Calculations on the (111) surface of Hf6ZrSnO16 (P-42m) with DFT-r2SCAN yield a specific surface energy of 1.11 J/m^2.

With DFT-r2SCAN, we obtain for the (110) surface of Hf10NiSnSb4 (I422) (no spin) a specific surface energy of 1.51 J/m^2.

Calculations on a (101) slab of Er2OsIr (#123) with DFT-r2SCAN yield a specific surface energy of 1.92 J/m^2.

With DFT-r2SCAN, we obtain for a (120) slab of Li3Zn2Be8B3O16 (#7) a specific surface energy of 1.12 J/m^2.

With DFT-r2SCAN, we obtain for the (11-22) surface of PbGe2O6 (P-31m) a specific surface energy of 1.29 J/m^2.